DFT results

We ran DFT-PBEsol on Mn4FePtCo4 (P4mm) and found that its transverse sound velocity vt of the polycrystalline aggregate is 3.092 km s⁻¹ and its Debye temperature ΘD from the average sound velocity is 455.6 K.
When LaAu4Al3 (P4/mmm, tetragonal) (at the lattice parameters of LaAu4Ga3) is calculated with HISS, the transverse sound velocity vt of the polycrystalline aggregate is 1.780 km s⁻¹ and the Debye temperature ΘD from the average sound velocity is 219.4 K.
When UNiP2 (P4/nmm) is calculated with DFT-PBEsol, the transverse sound velocity vt of the polycrystalline aggregate is 2.727 km s⁻¹ and the Debye temperature ΘD from the average sound velocity is 365.4 K.
When Fe2Mn (C2/m, monoclinic) is calculated with DFT-PBEsol, the transverse sound velocity vt of the polycrystalline aggregate is 4.261 km s⁻¹ and the Debye temperature ΘD from the average sound velocity is 643.8 K.
When LiZn2ScO4 (Aem2) is calculated with MACE-MPA-0 (machine-learned potential), the transverse sound velocity vt of the polycrystalline aggregate is 3.120 km s⁻¹ and the Debye temperature ΘD from the average sound velocity is 449.1 K.
We ran rVV10 on In2PbCl2Br2 (C2/m, monoclinic) and found that its transverse sound velocity vt of the polycrystalline aggregate is 0.994 km s⁻¹ and its Debye temperature ΘD from the average sound velocity is 103.9 K.
When Na2LuScTe4 (P2/m, monoclinic) is calculated with DFT-PBEsol, the transverse sound velocity vt of the polycrystalline aggregate is 1.929 km s⁻¹ and the Debye temperature ΘD from the average sound velocity is 207.6 K.
When Sc4AsTeSe3 (P-1) (P-1 order with 44% unlike pairs) is calculated with PET-OMAD-S (machine-learned potential), the transverse sound velocity vt of the polycrystalline aggregate is 2.828 km s⁻¹ and the Debye temperature ΘD from the average sound velocity is 329.8 K.
We ran DFT (LDA) on Fe2CoB2 (P4/mbm, tetragonal) (remark: doubtful: it relaxed to a cell whose proportions differ from the given one's by over 8%) and found that its transverse sound velocity vt of the polycrystalline aggregate is 4.355 km s⁻¹ and its Debye temperature ΘD from the average sound velocity is 729.2 K.
When Sc2Co9Ga (P4/mmm) is calculated with DFT-PBEsol, the transverse sound velocity vt of the polycrystalline aggregate is 2.489 km s⁻¹ and the Debye temperature ΘD from the average sound velocity is 366.4 K.
When In4AlP3Sb2 (I-4m2, tetragonal) is calculated with DFT (r2SCAN), the transverse sound velocity vt of the polycrystalline aggregate is 2.533 km s⁻¹ and the Debye temperature ΘD from the average sound velocity is 275.9 K.
When BaFeRhO6 (P312, trigonal) (at a pressure of 1.5 GPa) is calculated with DFT-PBEsol (remark: doubtful), the transverse sound velocity vt of the polycrystalline aggregate is 2.686 km s⁻¹ and the Debye temperature ΘD from the average sound velocity is 376.8 K.
We ran DFT-PBEsol on MnRu4Si3 (I4/mmm, tetragonal) (at the lattice parameters of MnRu4Ge3) and found that its transverse sound velocity vt of the polycrystalline aggregate is 3.252 km s⁻¹ and its Debye temperature ΘD from the average sound velocity is 456.5 K.
When Zr8FeCoZn2 (I4/mmm) is calculated with DFT-PBEsol, the transverse sound velocity vt of the polycrystalline aggregate is 2.495 km s⁻¹ and the Debye temperature ΘD from the average sound velocity is 314.2 K.
When MnFe2PdNi2 (P4mm, tetragonal) is calculated with DFT (r2SCAN), the transverse sound velocity vt of the polycrystalline aggregate is 2.827 km s⁻¹ and the Debye temperature ΘD from the average sound velocity is 406.9 K.
We ran DFT (r2SCAN) on TiPtSi (P63mc, hexagonal) and found that its transverse sound velocity vt of the polycrystalline aggregate is 2.795 km s⁻¹ and its Debye temperature ΘD from the average sound velocity is 374.2 K.